{"compound": "Mg7Zr2", "space_group": "P-31m", "method": "r²SCAN", "average Bader volume of Mg [Å^3]": 15.9, "average Bader volume of Zr [Å^3]": 46.9}
{"compound": "YHf2In4", "space_group": "I4/mmm", "method": "r²SCAN", "average volume per atom [A^3/atom]": 23.5}